Computed values

When Pb$_{2}$SeSnTe$_{2}$ (Imm2) (+1.6% biaxial strain in the (010) plane) is calculated with r2SCAN, the E$_{strained}$ − E$_{unstrained}$ is 3.959 meV atom⁻¹ and the ⟨σ$_{∥}$⟩ (tension positive) is 1.166 GPa.

When S$_{3}$SeZn$_{4}$ (P3m1) (-2% uniaxial strain along [11-20]) is calculated with PET-OMat-S (machine-learned potential), the E$_{strained}$ − E$_{unstrained}$ is 2.309 meV atom⁻¹ and the uniaxial stress (tension positive) is -1.778 GPa.

We ran EAM (force field) on Ag$_{2}$CoCu (Ama2) (+2% uniaxial strain along [010], other dimensions held) and found that its E$_{strained}$ − E$_{unstrained}$ is 3.120 meV atom⁻¹ and its uniaxial stress (tension positive) is 3.276 GPa.

We ran PET-OMat-S (machine-learned potential) on Pb6SeS5 (C2/m) (-1.5% biaxial strain in the (010) plane) and found that its E$_{strained}$ − E$_{unstrained}$ is 3.480 meV atom⁻¹ and its ⟨σ$_{∥}$⟩ (tension positive) is -1.385 GPa.

When TaTiO4 (Cmmm) (-0.75% biaxial strain in the (100) plane) is calculated with MACE-MPA-0 (machine-learned potential), the E$_{strained}$ − E$_{unstrained}$ is 1.674 meV atom⁻¹ and the ⟨σ$_{∥}$⟩ (tension positive) is -3.229 GPa.

When AlN$_{6}$Sc$_{5}$ (C2/m) (+2% biaxial strain in the (001) plane, other dimensions held) is calculated with SevenNet-l3i5 (machine-learned potential), the E$_{strained}$ − E$_{unstrained}$ is 13.46 meV atom⁻¹ and the ⟨σ$_{∥}$⟩ (tension positive) is 9.325 GPa.

When Se$_{7}$TeW$_{4}$ (Pm) (+0.8% biaxial strain in the (001) plane) is calculated with r²SCAN+D3(BJ), the E$_{strained}$ − E$_{unstrained}$ is 1.818 meV atom⁻¹ and the ⟨σ$_{∥}$⟩ (tension positive) is 1.767 GPa.

When Hf$_{3}$N$_{8}$Sn$_{3}$ (R$\bar{3}$m) (-2% biaxial strain in the (11-20) plane) is calculated with PET-MAD-S 1.6 (machine-learned potential), the E$_{strained}$ − E$_{unstrained}$ is 13.62 meV atom⁻¹ and the ⟨σ$_{∥}$⟩ (tension positive) is -8.501 GPa.

When AlN$_{3}$ScY (P3m1) (+1.5% biaxial strain in the (0001) plane, other dimensions held) is calculated with PBE, the E$_{strained}$ − E$_{unstrained}$ is 7.340 meV atom⁻¹ and the ⟨σ$_{∥}$⟩ (tension positive) is 6.673 GPa.

When CaF$_{8}$Ga$_{2}$H$_{2}$Sr (I4/mmm) (+1% biaxial strain in the (100) plane) is calculated with PET-OMat-S (machine-learned potential), the E$_{strained}$ − E$_{unstrained}$ is 1.235 meV atom⁻¹ and the ⟨σ$_{∥}$⟩ (tension positive) is 1.355 GPa.

We ran PET-OMAD-S (machine-learned potential) on Sn2CSi (R3m) (-1% biaxial strain in the (0001) plane) and found that its E$_{strained}$ − E$_{unstrained}$ is 1.859 meV atom⁻¹ and its ⟨σ$_{∥}$⟩ (tension positive) is -1.444 GPa.

We ran r2SCAN on an ultrathin sheet of HfS$_{2}$Se$_{2}$Ti (+0.8% biaxial strain in its plane) and found that its E$_{strained}$ − E$_{unstrained}$ is 1.436 meV atom⁻¹ and its average in-plane stress σ$_{2D}$ (+ tensile, − compressive) is 0.752 N/m.

We ran EAM (force field) on FeCo5 (Cm) (+3.6% shear strain between [001] and [010]) and found that its E$_{strained}$ − E$_{unstrained}$ is 2.128 meV atom⁻¹ and its τ$_{shear}$ is 1.744 GPa.

When CsCl-type AuCs (+2.4% uniaxial strain along [001]) is calculated with LDA, the E$_{strained}$ − E$_{unstrained}$ is 0.729 meV atom⁻¹ and the uniaxial stress (tension positive) is 0.306 GPa.

When Cd2SSe (P4/mmm) (-0.8% uniaxial strain along [001]) is calculated with MACE-MPA-0 (machine-learned potential), the E$_{strained}$ − E$_{unstrained}$ is 0.391 meV atom⁻¹ and the uniaxial stress (tension positive) is -0.708 GPa.

When spinel FeNi$_{2}$S$_{4}$ (+1.5% biaxial strain in the (111) plane) is calculated with CHGNet 0.3.0 (machine-learned potential), the E$_{strained}$ − E$_{unstrained}$ is 1.926 meV atom⁻¹ and the ⟨σ$_{∥}$⟩ (tension positive) is 1.368 GPa.